DFT results

crystal  case  functional  mean distance from Si to 6 O neighbours (for the defect's Si) [Å]
rhombohedral LAO  Si_Al–Sr_La center, charge 0, C1 symmetry  RPBE at r2SCAN's lattice  1.820